Simulation summary

According to DFT (r2SCAN), an O vacancy with added H near the interface of orthorhombic Hf0.5Zr0.5O2(100) on amorphous SiO2 (orthorhombic Hf0.5Zr0.5O2 side, distance to interface 1 = 0.3 Å) (remark: one site in one model; includes a wider rearrangement of the stack; not checked against measurements) has a binding energy (positive if bound) relative to interstitial H 2.8 Å into the amorphous SiO2 (Fermi level at the CBM of orthorhombic Hf0.5Zr0.5O2) of 0.23 eV.